First-principles data

According to HISS, a threefold-coordinated Si with two C and one O neighbours near the SiO2/3C-SiC(001) interface (0.7 Å into the 3C-SiC from interface 1) (remark: one site in one model; the same calculation in HSE06 failed its lab check) has a spacing of the (q/q−1) and (q+1/q) charge transition levels, U_eff = ε(q/q−1) − ε(q+1/q), at q = 0 of 1.66 eV.